## Ba<sub>3</sub>NbAs<sub>4</sub> (#62)
r2SCAN+rVV10 results
electron occupation of the 4p subshell per arsenic atom: 4.2
E<sub>F</sub>-referenced center of mass of the occupied As 4p partial DOS: -2.15 eV